DFT results

At the RPBE//rev-vdW-DF2 level, CH3C(O)2CHC(CH)O* + O* → CH3C(O)2CHC(C)O* + OH* on Ru(10-11) (remark: not checked against measurements) shows a surface reaction energy ΔE, each adsorbate in its own cell of 0.10 eV.
According to rev-vdW-DF2//r2SCAN+rVV10, the etch step F2(g) → F (on the site's neighbour H) + F (on the site's own Si), with the surface's Si-H parted, which frees HF (the first reaction of F2 near the Si-Si back bond of (*Si)(*SiH)2SiH) on Si(110) surface with each topmost Si atom bonded to one H atom (1.25 nm² supercell) (remark: not checked against measurements) has a product energy minus the sum of the isolated reactant energies of -6.51 eV.